DFT results

Task: estimate the DFT-r2SCAN result for the (100) surface of VPd6In in P4/mmm (ending in 4 Pd over VPd2In and, on the other side, ending in VPd2In over 4 Pd).
Answer: mean surface excess energy per unit area 1.74 J/m² and average tensile surface stress (τ_11 + τ_22)/2 1.8 N/m

Task: estimate the r²SCAN with HSE06 band edges result for the hydrogen interstitial in larnite (dicalcium silicate).
Answer: E(−/+) - E_VBM 4.05 eV and E_CBM - E(−/+) 2.59 eV

Task: estimate the r²SCAN+U result for a randomly substituted solid solution of LaSc0.125V0.875O3 in No. 14.
Answer: avg. NN spacing (V–O) 2.02 Å and avg. NN spacing (Sc–O) 2.07 Å

Q: What does r²SCAN with HSE06 band edges give for a fluorine atom occupying an oxygen lattice site in rubidium lanthanum tungstate (RbLaW2O8) in No. 12 (site 4i at 0.08 0 0.91)?
A: The zero-phonon line for hole capture in charge state 0 is 4.20 eV, the reorganization energy for hole capture by the q = 0 defect is 1.02 eV, the mean phonon energy E_ph for capture of a hole by the 0 charge state is 71 meV, the lower bound on the Huang–Rhys factor S for hole capture in charge state 0 is 14.4, the classical hole capture barrier from the configuration coordinate diagram (initial charge 0) is 2.48 eV and the PL peak position for radiative hole capture by the 0 charge state is 3.18 eV.

Task: estimate the DFT-r2SCAN result for a (110) slab of tantalum antimonide Ta5Sb4 in No. 87 (terminated by Sb over Ta).
Answer: E_vac − E_F 4.04 eV

Task: estimate the DFT-HSE06 result for a (110) slab of MgGa2SiAs4 in No. 121 (terminated by As over 2 Ga, from the bulk band edges).
Answer: ionization potential (IP) 5.61 eV

Q: What does r²SCAN with HSE06 band edges give for S on As's site in Hf2RhIrAs2 in Pm (site 1b at 0.12 0.5 0.88, in the growth that favours it most)?
A: The E_form (E_F at midgap) is 1.66 eV.

Q: What does r²SCAN+rVV10 give for the (10-110) surface of TlErS2 in R-3m (ending in S over TlEr) (remark: 4f levels left out)?
A: The isotropic surface stress f (tensile positive) is 0.3 N/m.

Q: What does r²SCAN with HSE06 band edges give for a gadolinium atom occupying a copper lattice site in α-BaCu2Se2 (site 4c at 0.06 0.25 0.89) (remark: further charges may be stable; 4f levels left out)?
A: The E(+/2+) - E_VBM is 1.64 eV, the E_CBM - E(+/2+) is 0.05 eV, the E(0/+) - E_VBM is 1.68 eV and the E_CBM - E(0/+) is 0.01 eV.

Task: estimate the r²SCAN with HSE06 band edges result for a vacant sulfur site in Cu2CdSiSe3S in No. 8 (remark: further charges may be stable).
Answer: E(0/2+) - E_VBM 0.37 eV, E_CBM - E(0/2+) 1.30 eV, E(2−/0) - E_VBM 1.62 eV and E_CBM - E(2−/0) 0.05 eV

Task: estimate the DFT-r2SCAN result for a (001) slab of Ba2MnZn2As2O2 in No. 139 (terminated by a half-occupied layer of Ba over As and, on the other side, terminated by a half-occupied layer of Ba over MnO2).
Answer: mean surface excess energy per unit area 0.83 J/m² and average tensile surface stress (τ_11 + τ_22)/2 0.8 N/m

Q: What does DFT-r2SCAN give for a (001) slab of silver antimonide Ag3Sb in No. 59 (terminated by AgSb over 2 Ag)?
A: The E_vac − E_F is 4.50 eV.

Task: estimate the DFT-r2SCAN result for the (100) surface of RhSi3P3 in P21 (ending in Si2P over P and, on the other side, ending in Si over P, P, Si and Si).
Answer: mean surface excess energy per unit area 1.40 J/m² and average tensile surface stress (τ_11 + τ_22)/2 -0.1 N/m

Task: estimate the DFT-r2SCAN result for a (010) slab of lithium calcium gallium nitride LiCaGaN2 in No. 14 (terminated by CaGaN over LiN).
Answer: displacement of surface calcium atoms away from the middle of the slab -0.04 Å, displacement of surface nitrogen atoms away from the middle of the slab -0.11 Å and displacement of surface gallium atoms away from the middle of the slab -0.26 Å

Task: estimate the r²SCAN+rVV10 with HSE06 band edges result for a samarium atom occupying a gallium lattice site in gallium aluminum antimonide GaAl2Sb3 in No. 9 (in the growth that favours it most).
Answer: E_form at the VBM (q = 0) 2.59 eV, E_form at the VBM (q = -1) 4.12 eV and E_form at the VBM (q = -2) 5.91 eV

Q: What does DFT-r2SCAN give for a pair made of interstitial oxygen and a germanium atom occupying a zirconium lattice site in monoclinic zirconia in No. 14?
A: The E_b (Ge_Zr[0] + O_i[2+] -> (Ge_Zr–O_i)[2+], isolated defects minus complex) is 0.51 eV, the E_b (Ge_Zr[0] + O_i[+] -> (Ge_Zr–O_i)[+], isolated defects minus complex) is 0.55 eV, the E_b (Ge_Zr[0] + O_i[0] -> (Ge_Zr–O_i)[0], isolated defects minus complex) is 0.37 eV, the E_b (Ge_Zr[0] + O_i[2−] -> (Ge_Zr–O_i)[2−], isolated defects minus complex) is 0.34 eV and the E_b (Ge_Zr[2−] + O_i[2−] -> (Ge_Zr–O_i)[4−], isolated defects minus complex) is -0.18 eV.